Computed values

crystal	symmetry	case	method	calculated smallest direct gap [eV]
CdO2Sn	P4/nmm, no. 129	2 GPa	rev-vdW-DF2	1.309